First-principles data

Crystal	Case	Functional	Remark	Result
amorphous SiO2 with 4.1 Si-CH3 per nm²	etch step (*O)3Si(CH3) + HF(g) + NH3(g) → (*O)3SiF + CH4(g) + NH3(g) (HF replacing CH3, with NH3 as the proton's relay), at the Si that starts bonded to O at 1.61, O at 1.64, O at 1.66 and C at 1.84 Å, whose 1.84 Å bond breaks, 1.45 nm² cell	HSE06-D3(BJ)//r²SCAN+rVV10	r2SCAN+rVV10 missed its lab check on barriers; a higher saddle may lie on the way; may include the release of crowding strain; one patch of a glass that a learned potential made; one site of one small amorphous model; the saddle covers only a later part of the step	intrinsic activation barrier (referenced to the adsorbed reactants) 1.90 eV; energy of the transition state with respect to the infinitely separated reactants 0.75 eV
pristine TiN(100)	reaction C6H9* + H2O → hexyne + OH* at a full inhibitor layer of 3-hexyne (bound by hexyne → C6H9* + ½ H2; 2.8 per nm²), 1.78 nm² cell	optB88-vdW//r²SCAN+rVV10	r2SCAN+rVV10 missed its lab check on layers' densities and losses	ΔE‡ (from the adsorbed state) 0.55 eV; energy of the transition state with respect to the separated reactants -0.49 eV; energy of the adsorbed products relative to the separated reactants -1.41 eV; overall reaction energy, separated reactants to separated products -0.10 eV; reaction energy for desorption of the gaseous product 1.31 eV
Mo(110) with its terrace covered by 0.9 F per nm²	etch step *MoOF3 + *F → MoOF4(g) (the Mo is an adatom, and takes F from the terrace), 1.12 nm² cell	RPBE//r²SCAN+rVV10	not checked against measurements; a lower path may exist; other bonds change too	activation barrier 0.62 eV; transition-state energy relative to the adsorbed products 0.83 eV; overall activation energy with desorption included, taken as the largest climb from any state to a later one 2.67 eV
clean silicon (001) surface with a 2×1 reconstruction	reaction SbH3(g) → SbH2* + H* (dissociative adsorption) at the two atoms of one dimer (bare Si and bare Si), 2.36 nm² cell	r²SCAN+rVV10	this method missed its lab check on barriers; a lower path may exist	transition-state energy relative to the adsorbed state 0.51 eV; E_TS − E(separated reactants) -0.45 eV; activation energy of the reverse reaction 2.23 eV
Si0.5Ge0.5(100)-(2×1), with one H on each dimer atom	etch step (*Ge)(*GeH)(*Si)SiH + H2O(g) → (*GeH)(*Si)SiH(OH) + *GeH (H2O breaking the Si-Ge back bond), at the Si that starts bonded to H at 1.49, Si at 2.36, Ge at 2.40 and Ge at 2.45 Å, whose 2.40 Å bond breaks, 1.22 nm² cell	rev-vdW-DF2//r²SCAN+rVV10	r2SCAN+rVV10 missed its lab check on barriers; one random arrangement of the alloy	intrinsic activation barrier (referenced to the adsorbed reactants) 1.32 eV; energy of the transition state with respect to the infinitely separated reactants 1.10 eV; reverse barrier height 0.95 eV; overall activation energy (maximum energy increase from any state to any subsequent state) 1.32 eV
AlN (10-10) surface, NH2:Al = 1:1 and H:N = 1:1 in the top layer, NH2 on Al and H on N	reaction N-AlMe(OiPr)* + NH3 → N-Al(NH2)(OiPr)* + CH4 (co-reactant's ligand exchange; following N-H* + AlMe2(OiPr) → N-AlMe(OiPr)* + CH4; the grafted Al is bonded to one N and one NH2 of the surface), 0.93 nm² cell	RPBE//r²SCAN+rVV10	r2SCAN+rVV10 missed its lab check on barriers; a lower path may exist	transition-state energy relative to the adsorbed state 2.12 eV; E_TS − E(separated reactants) 2.10 eV; energy barrier of the reverse surface reaction, from adsorbed products 2.78 eV
(2×1) Ge(100) with one hydrogen atom chemisorbed on each atom of the surface dimers	etch step (*Ge)2(*GeH)GeF + HF(g) → (*Ge)(*GeH)GeF2 + *GeH (HF breaking the Ge-Ge back bond), 1.28 nm² cell	r²SCAN+rVV10	this method missed its lab check on barriers	intrinsic activation barrier (referenced to the adsorbed reactants) 1.70 eV; energy of the transition state with respect to the infinitely separated reactants 1.14 eV; reverse barrier height 1.15 eV
bare (110) face of tungsten	reaction nPrCOOH → C4H7O* + O* + H* (in which further bonds part too; nPrCOOH = butanoic acid), 1.13 nm² cell	r²SCAN+rVV10	this method missed its lab check on barriers; the adsorbed molecule has a nearly broken bond	ΔE‡ (from the adsorbed state) 0.61 eV
OH-covered m-HfO2(001) with 7.6 nm⁻² bridge-bonded OH	etch step *Hf + *OH + HF(g) + H2O(g) → *Hf-F + H2O(g) + H2O(g) (HF turning OH into H2O, with H2O as the proton's relay), 1.06 nm² cell	r²SCAN+rVV10	not checked against measurements; a lower path may exist; the barrier may be largely the molecule's release from another site	ΔE‡ relative to the adsorbed state 0.15 eV; E_TS − E_separated reactants -1.58 eV; transition-state energy relative to the adsorbed products 0.20 eV
stepped H-terminated 4H-SiC(000-1) surface with bilayer-high steps	reaction SiH2Cl2(g) + H* → SiH2Cl* + HCl(g) (exchange with a surface group; the two bonds swap partners) at a surface Si atom at a step's edge, 2.62 nm² cell	rev-vdW-DF2//r²SCAN+rVV10	not checked against measurements; a higher saddle may lie on the way	transition-state energy relative to the adsorbed state 2.32 eV; E_TS − E(separated reactants) 1.95 eV; energy barrier of the reverse surface reaction, from adsorbed products 1.36 eV; overall reaction barrier, maximum energy rise from any state to a subsequent state, including product desorption 2.32 eV
Cu(100) at zero adsorbate coverage	etch step HCl(g) → Cl (on 4 Cu) + H (on 2 Cu) (HCl breaking its H-Cl bond), 1.01 nm² cell	r²SCAN+rVV10	not checked against measurements; a lower path may exist	ΔE‡ relative to the adsorbed state 0.04 eV; E_TS − E_separated reactants -0.26 eV; activation energy of the reverse reaction 1.56 eV; overall energy barrier (largest energy rise from any state to any later state) 0.04 eV
Mo native oxide, modeled as a-MoO3 with 4.1 OH/nm²	reaction O-H* + MoCl5 → O-MoCl4* + HCl (with that O pulled off the surface), 1.46 nm² cell	HSE06-D3(BJ)//r²SCAN+rVV10	r2SCAN+rVV10 missed its lab check on barriers; from a constrained structure, not a true saddle; one patch of a glass that a learned potential made	ΔE‡ (from the adsorbed state) 0.83 eV; energy of the transition state with respect to the separated reactants -0.12 eV